Computed values

(100) hafnia surface in P4_2/nmc, 5.4 Å thick film / LDA / electron affinity 2.74 eV [experiment: HfO2 (phase not stated): electron affinity = 2.5 eV]
ThTe2I2 in C2/m, two-dimensional (2D) nanosheet, 3-layer stack / rVV10 / electron affinity 4.74 eV
In3Sb3Se2STe6, two-dimensional (2D) nanosheet / PBEsol (remark: doubtful) / electron affinity 5.03 eV
PbS in P63mc, (11-20) surface, 4.1 Å film / HSE06@PBE / electron affinity 2.88 eV [experiment: PbS (Fm-3m): electron affinity = 4.6 eV (300 K)]
(100) CdZn2S2Se surface in I-4m2, 7.9 Å thick film / PBEsol / electron affinity 4.00 eV
(001) scheelite hafnium germanate surface, 10.6 Å thick film / HSE06@PBE / electron affinity 3.61 eV
(11-20) CdZn2Te3 surface in P3m1, 8.7 Å thick film / LDA / electron affinity 3.73 eV
Al2PAs in P3m1, (11-20) surface, 15.7 Å film / PBE / electron affinity 3.82 eV
(111) cubic strontium fluoride surface in Fm-3m, 9.9 Å thick film / HSE06@PBE / electron affinity 1.10 eV
WMoO6 in Amm2, two-dimensional (2D) nanosheet, 2-layer stack / HSE06 (remark: doubtful) / electron affinity 9.58 eV
anatase (titania), (110) face, 4.0 Å thick film / PBEsol / electron affinity 4.18 eV [experiment: TiO2 (anatase, I41/amd): electron affinity = 3.9 eV]
(010) In2AlPAs2 surface in Imm2, 18.7 Å thick film / SCAN / electron affinity 3.96 eV
(11-20) Li2NbBiO6 surface in R-3, 7.8 Å thick film / PBEsol / electron affinity 5.99 eV
(100) GeSiO4 surface in P-42_1m, 8.6 Å thick film / revPBE+D3(BJ) / electron affinity 5.18 eV
SnGeSSe3 in Cm, two-dimensional (2D) nanosheet, 4-layer stack / revPBE+D3(BJ) (remark: doubtful) / electron affinity 5.70 eV
(110) cubic barium chloride surface in Fm-3m, 15.5 Å thick film / r2SCAN / electron affinity 0.95 eV